Computed values

| crystal | method | remark | excess energy of the grain boundary per unit area [J/m^2] |
|---|---|---|---|
| the asymmetric 69° grain boundary (-7 -1 -4)/(-1 -2 3) in θ-CuAl2 | PBEsol | not checked against measurements; a lower structure may exist | 0.45 |
| Σ43 (761)[-111] symmetric tilt grain boundary in bcc Ta | PBEsol | the same calculation in r2SCAN missed its lab check; may depend on the cell's size | 1.019 |